{"formula": "monoclinic HfO2", "case": "F–F defect pair (F_O–F_O), charge -1, spin 1/2, on the O site with 3 Hf at a mean 2.08 Å and the O site with 3 Hf at a mean 2.08 Å, about C1 symmetry, nucleus: Hf with 5 O at 2.05 to 2.60 Å and 1 F at 2.23 Å, with the most spin", "xc": "DD-PBE0 on HSE06 geometries", "remark": "hardly checked against measurements for such a metal; the orbital term is left out, and may be large; the isotropic part lacks core polarization", "isotropic hyperfine coupling constant of ¹⁷⁷Hf [MHz]": 136, "dipolar ¹⁷⁷Hf hyperfine coupling constant T (A∥ = a_iso + 2T) [MHz]": -6.36}